{"compound": "ordered Ga0.5Al0.5Sb", "space_group": "R3m", "system": "carriers: electrons, level: amset-hse06, length: 16, thickness: 5, oxide: 1, gates: 2, supply: 0.7, off: -8", "method": "HSE06 hybrid DFT", "mobility of electrons along the channel [cm²/(V s)]": 8000, "rate at which polar phonons scatter the channel's electrons [per ps]": 2.6}
{"compound": "2H-GaAs", "system": "carriers: electrons, level: amset-hse06, length: 16, thickness: 5, oxide: 1, gates: 2, supply: 0.7, off: -8, states mass: 0.28", "method": "HSE06 hybrid DFT", "mobility of electrons along the channel [cm²/(V s)]": 2920, "rate at which polar phonons scatter the channel's electrons [per ps]": 5.5}